Simulation summary

Q: What does r2SCAN+rVV10 give for Sn replacing Sb in iron diantimonide (Pnnm, orthorhombic) (6.25% Sn doping)?
A: The DOS near EF (about ±0.4 eV) is 0.492 states/eV per atom.

Q: What does HSEsol give for W4S7Se (P3m1)?
A: The calculated maximum gap around the Fermi energy is 1.201 eV and the calculated energy of the lowest unoccupied state relative to the highest occupied state is 1.201 eV.

Task: estimate the r2SCAN result for the neutral Au vacancy in Au₃Cu (Pm-3m, cubic) (Au-rich limit, 32-atom supercell).
Answer: ΔEf 0.64 eV

Q: What does LDA give for carbon(111) (Fd-3m, cubic) (H-passivated thin film, t = 12.3 Å) (remark: doubtful: it includes the strain energy of another functional's geometry)?
A: The E_surf with the bulk solid and H₂ molecules as reference states is -1.060 J/m^2.

Q: What does PBEsol give for SnGe7 (P3m1)?
A: The lattice constant a is 4.093 Å and the lattice parameter c is 13.41 Å.

Task: estimate the r2SCAN result for GeSnO₄ (Pmmm, orthorhombic) (remark: doubtful: it includes the strain energy of another functional's geometry).
Answer: formation energy -1.79 eV atom⁻¹

Task: estimate the PBEsol result for Al₂Ga₂NAs₃ (C2, monoclinic) (remark: doubtful: it includes the strain energy of another functional's geometry).
Answer: excess enthalpy over a mechanical mixture of I-42m Ga₄NAs₃ and I-42m Al₄NAs₃ -2.573 meV atom⁻¹

Q: What does SCAN give for a two-dimensional (2D) nanosheet of BiSbSTe₂ (remark: doubtful)?
A: The ionization potential (IP) is 5.27 eV.

Task: estimate the rigid-ion Morse (force field) result for BaSrZrTiO₆ (Pmm2, orthorhombic) (remark: doubtful).
Answer: bulk elastic modulus 172 GPa

Task: estimate the rSCAN result for HfTiVN₃ (P-3m1, trigonal).
Answer: DOS near EF (about ±0.4 eV) 0.525 states/eV per atom

Task: estimate the PBE+D3 result for the (010) surface of GeSiO4 (P21/c) (8.7 Å film).
Answer: CBM depth below vacuum 5.59 eV

Task: estimate the LDA result for a sheet of In3GaSeS3.
Answer: formation energy -0.58 eV atom⁻¹

Task: estimate the LDA result for rutile-type tungsten(IV) oxide(001) (film 6.7 angstroms in thickness).
Answer: vacuum work function 4.46 eV
Measurements on WO2 (P21/c) find a work function of 4.95 eV.

Task: estimate the PBEsol result for Mn substituting for Mg in Ba2MgInGe2 (Pmm2) (1 in 4).
Answer: DOS near EF (about ±0.4 eV) 0.508 states/eV per atom, spin polarization near the Fermi level -12.13 %, total magnetization of the cell 3.476 Bohr magnetons and max. atomic spin moment ms 3.381 Bohr magnetons

Task: estimate the LDA result for InAlPSb (Pm).
Answer: formation energy -0.19 eV atom⁻¹

Task: estimate the PBE result for neutral Ag on the Al site in silver aluminum ditelluride (R-3m, rhombohedral) (52-atom simulation cell).
Answer: DOS near EF (about ±0.4 eV) 0.376 states/eV per atom

Task: estimate the HSE06@PBE result for hafnium zirconate(100) (P2₁, monoclinic) (film 5.0 angstroms in thickness).
Answer: CBM depth below vacuum 3.26 eV

Q: What does r2SCAN give for Rb₂PdC₂(11-20) (P-3m1, trigonal) (film 10.9 angstroms in thickness)?
A: The CBM depth below vacuum is 0.97 eV.

Task: estimate the PBEsol result for a neutral Sn interstitial in MgZnSn₂O₆ (R3, rhombohedral) (40-atom simulation cell, with respect to the elemental phases) (remark: doubtful: it includes the strain energy of another functional's geometry).
Answer: ΔEf 5.47 eV

Task: estimate the PBE+D3(BJ) result for a two-dimensional (2D) nanosheet of ZrSeTe (P3m1, trigonal) (3L).
Answer: cleaving energy 0.52 J/m^2

Task: estimate the PBE result for a neutral Al interstitial in InGaAl₂O₆ (R3, rhombohedral) (40-atom simulation cell).
Answer: greatest distance moved by any host atom 0.893 Å

Task: estimate the PBE result for beta-trisilicon tetranitride(0001) (film 7.3 angstroms in thickness).
Answer: ionization potential (IP) 5.79 eV

Q: What does LDA give for zinc tin nitride(11-20) (P-6m2, hexagonal) (film 7.3 angstroms in thickness)?
A: The γ_surf is 1.25 J/m^2.

Q: What does LDA give for Si₃GeN₄O₂ (P1, triclinic) (remark: doubtful: it includes the strain energy of another functional's geometry)?
A: The excess enthalpy over a mechanical mixture of Cmc21 Si₂N₂O and Cmc21 Ge₂N₂O is 1.760 meV atom⁻¹.